At the AM05 level, LiSr2PO (space group P4/mmm) shows a calculated VBM–CBM gap of 0.00 eV. At the HISS level, AlZnLa (space group Ima2) shows a calculated VBM–CBM gap of 0.00 eV.